Calculated properties

| Compound | Case | Method | Remark | Log10 of the uptake rate on oxidised W over that on SiO2 (150 °C) | Log10 of the uptake rate on oxidised W over that on SiO2 (250 °C) | Log10 of the uptake rate on oxidised W over that on SiO2 (350 °C) |
|---|---|---|---|---|---|---|
| WO3 (amorphous, OH: 4.1 nm⁻², W native oxide model) vs SiO2 (amorphous, OH: 4.1 nm⁻²) | initial uptake of HfCl4 with no inhibitor, precursor pressure at the surface 10 Pa | transition-state theory on r2SCAN+rVV10 (no better than guessing on published processes) | this method missed its lab check on sticking probabilities; first steps on ideal surfaces, not a film's selectivity; one patch of a glass that a learned potential made; the slab has a lower form; this approach missed its lab check on selectivity | 0.0 | 0.0 | 0.0 |